Calculated properties

Calculations on the (111) surface of cubic Rh6Sc2B (#225) (18.3 Å slab) with HSEsol (remark: doubtful: it includes the strain energy of another functional's geometry) yield a γ_surf of 2.47 J m-2.
Calculations on a slab cut parallel to the (101) plane of InZn2Hf3 (~12 Å thick ({301} of the parent tetragonal lattice), outermost Zn replaced by Cu) with HSE06 yield a computed band gap Eg of 0.00 eV.
Calculations on the (110) surface of tetragonal SnCa3Se4 (#123) (8.8 Å slab) with HSE06 yield an EA of 2.86 eV.
Calculations on a neutral missing bismuth atom in monoclinic BiBa4TeO (#11) (28-atom supercell) with PBEsol yield a mean density of states in a window of roughly ±0.4 eV centred on EF of 0.766 states/eV per atom.
Calculations on the (101) surface of tetragonal AlTa2 (#140) (17.8 Å slab) with r2SCAN+SOC yield a mean density of states in a window of roughly ±0.2 eV centred on EF of 0.670 states/eV per atom.
With r2SCAN, we obtain for a strontium-on-rubidium substitution in orthorhombic rubidium copper trifluoride (#65) (1/6 substitution) an a-axis length of 8.149 Å, a cell length b of 8.149 Å, a c lattice constant of 4.074 Å, a mean distance between the dopant and its 12 nearest neighbours of 2.744 Å and a change in average atomic volume of -3.126 %.
Calculations on a chlorine-on-carbon substitution (site 4 of 4) in trigonal NbTa7C4 (#156) (1/16 substitution) with PBEsol yield a substitution energy E_sub of 4.12 eV.
With mBEEF, we obtain for the (010) surface of orthorhombic HgCd2S2Se (#44) (6.3 Å slab) (remark: doubtful: it includes the strain energy of another functional's geometry) a γ_surf of 0.31 J m-2.
With PBEsol, we obtain for a (10-10) film of Ta2Nb (about 12 Å thick ({211} on the underlying cubic axes)) an a-axis length of 2.849 Å, a cell length b of 4.629 Å, a mean nearest-neighbour distance of 2.739 Å and an out-of-plane distance between the outermost atoms of 10.33 Å.
Calculations on the (100) surface of orthorhombic Hg2CdS3 (#36) (12.4 Å slab) with HISS+SOC yield an ionization energy of 6.12 eV.
Calculations on an aluminum-on-platinum substitution in Cu3Au-type SnPt3 (1/24 substitution) with HSE06 yield a substitution energy E_sub of -0.60 eV.
With HSE06, we obtain for the (100) surface of tetragonal Mn3Ba2As2O2 (#139) (5.9 Å slab) (remark: not the ground state) a mean density of states in a window of roughly ±0.2 eV centred on EF of 0.114 states/eV per atom, a spin polarization P close to the Fermi level of 77.53 % and a largest single-site spin moment (m_max) of 4.097 μ_B.